PBEsol run on Hf4NbMoN6 (space group Amm2) finished: Debye temperature (elastic) = 549.3 K
r2SCAN run on TaCrPt6 (space group P-6m2) finished: Debye temperature (elastic) = 288.3 K
HSE06 run on HfWTi2Si4 (space group Pmm2) finished: Debye temperature (elastic) = 432.3 K
r2SCAN run on Hf4Pt3Co (space group Pm) finished: Debye temperature (elastic) = 228.3 K
r2SCAN run on CuAgSbO3 (space group Pc) finished: Debye temperature (elastic) = 258.4 K
PBEsol run on WCo2 (space group C2/m) finished: Debye temperature (elastic) = 450.3 K
r2SCAN run on Au3NbS3Se (space group R3m), same cell size and shape as Ag3NbS3Se finished: Debye temperature (elastic) = 180.5 K
PET-OMat-S (machine-learned potential) run on In2Al3PAs4 (space group Imm2) finished: Debye temperature (elastic) = 319.4 K
r2SCAN run on PtGeO (space group Pca21) finished: Debye temperature (elastic) = 349.6 K
r2SCAN run on Sc4SbS3 (space group Pmm2) finished: Debye temperature (elastic) = 451.4 K
PBEsol run on Lu2Cu2SrPbSe6 (space group Amm2) finished: Debye temperature (elastic) = 173.3 K
PBEsol run on BAl4As4Sb (space group I-4m2) finished: Debye temperature (elastic) = 371.7 K
r2SCAN run on B2PSb (space group I-42d) finished: Debye temperature (elastic) = 674.9 K
r2SCAN run on MgCdHgS3 (space group C2221) finished: Debye temperature (elastic) = 217.8 K
r2SCAN run on Sr2CdBi2 (space group Cmc21) finished: Debye temperature (elastic) = 164.5 K
vdW-DF-cx run on Li2NiIn (space group F-43m), same cell size and shape as Li2PtIn finished: Debye temperature (elastic) = 294.4 K
HSE06 run on Al2SSeTe (space group Cm), same cell size and shape as Ga2SSeTe finished: Debye temperature (elastic) = 252.3 K
r2SCAN run on TaAuGa2 (space group P4/mmm) finished: Debye temperature (elastic) = 247.9 K
r2SCAN run on La4Al3Ga (space group C2/m) finished: Debye temperature (elastic) = 277.4 K
PBEsol run on MgV2S4 (space group Imm2), pressurized to 4 GPa finished: Debye temperature (elastic) = 433.2 K
PBEsol run on CoGaAl2 (space group Cmcm) finished: Debye temperature (elastic) = 450.2 K
PBEsol run on Ag2Au (space group P-3m1) finished: Debye temperature (elastic) = 204.2 K
r2SCAN run on ordered TiAuAl0.5In0.5 (space group P-4m2) finished: Debye temperature (elastic) = 305.3 K
r2SCAN run on NbRh (space group P4/mmm) finished: Debye temperature (elastic) = 375.1 K
r2SCAN run on Sn3O4 (space group Pbam) finished: Debye temperature (elastic) = 240.6 K
PBEsol run on Pd5Al (space group Pmmn) finished: Debye temperature (elastic) = 301.2 K
PBEsol run on SbInF6 (space group R-3) (remark: doubtful: it relaxed to a cell whose proportions differ from the given one's by over 8%) finished: Debye temperature (elastic) = 221.2 K
r2SCAN run on Y4AsSb2Se (space group P2/m) finished: Debye temperature (elastic) = 313.8 K
r2SCAN run on MnZn3Te2Se2 (space group Cmm2), on the lattice of MnNi3Te2Se2 finished: Debye temperature (elastic) = 283.1 K
r2SCAN run on ordered Ru2Si0.5Ge0.5 (space group Pmc21) finished: Debye temperature (elastic) = 439.9 K
PET-MAD-S 1.6 (machine-learned potential) run on Ga2AlSb2P (space group Imm2) finished: Debye temperature (elastic) = 306.6 K
HSEsol run on Hf3Ga3Al2 (space group Pmmm) finished: Debye temperature (elastic) = 372.1 K